First-principles data

Li₂PdAu in Fm3̄m, cubic | LDA (VWN) | density of states within about 0.2 eV of the Fermi level 0.217 states/eV per atom | mean Fermi velocity 10.86 10⁵ m/s
perovskite GdScO₃, -1% (001) biaxial strain | GGA-PBE | largest spin moment on one atom 6.775 μB | energy relative to the unstrained cell 2.514 meV/atom | mean in-plane stress, positive in tension -2.939 GPa
MgCdHgSe₃ in P3m1, trigonal | GGA-PBEsol (remark: doubtful: the gap is so narrow that the bands may be inverted) | mean electron mass 0.03 m_e
CdInAlO₄ in R3m, rhombohedral, under uniaxial strain of -1.5% in the [0001] direction, other dimensions fixed | MACE-MPA-0 (machine-learned potential) (remark: without LO-TO splitting) | top optical phonon 666 cm-1